Calculated properties

r2SCAN meta-GGA gives a (100) slab of TiCo (Pnma, no. 62) (10.4 Å thick) a mean density of states in a window of roughly ±0.2 eV centred on EF of 0.779 states/eV per atom.
r2SCAN+SOC predicts that a 2D form of Sc2PTe2 (R-3m, no. 166) (1 monolayer) has a mean density of states in a window of roughly ±0.2 eV centred on EF of 0.460 states/eV per atom.
rMS-RPBEl gives a (101) slab of MgZr2Ir3 (P4/mmm, no. 123) (12.4 Å thick) a mean density of states in a window of roughly ±0.2 eV centred on EF of 0.493 states/eV per atom.
HSE06 hybrid DFT predicts that a film, in (100) orientation, of LaIrAl3 (t ≈ 9 Å, outermost Al atoms replaced with Ge) (remark: doubtful) has a mean density of states in a window of roughly ±0.2 eV centred on EF of 0.481 states/eV per atom.
AM05 gives a (010) slab of Y6N5F (C2/m, no. 12) (5.2 Å thick) a mean density of states in a window of roughly ±0.2 eV centred on EF of 0.780 states/eV per atom.
DFT (PBEsol) predicts that a (010) slab of double perovskite La2NiRuO6 (11.3 Å thick) has a mean density of states in a window of roughly ±0.2 eV centred on EF of 0.431 states/eV per atom, a degree of spin polarisation around EF of -55.47 % and a largest on-site spin moment of 1.394 μB.
r2SCAN meta-GGA gives the (010) surface of Y3Au2Ge4 (C2/m) (8.7 Å film) a mean density of states in a window of roughly ±0.2 eV centred on EF of 0.333 states/eV per atom.
r2SCAN meta-GGA gives Ti3TaSn2 (P-3m1, no. 164) a mean density of states in a window of roughly ±0.2 eV centred on EF of 0.706 states/eV per atom.